Computed values

Formula	Space group	Method	Result
triclinic C₄H₁₆B₅NO₁₁	P1	MN15-L	calculated E_gap 3.4 eV
monoclinic As₂BiNi₂Sb	P2₁	optPBE-vdW	DOS near EF (about ±0.4 eV) 0.484 states/eV per atom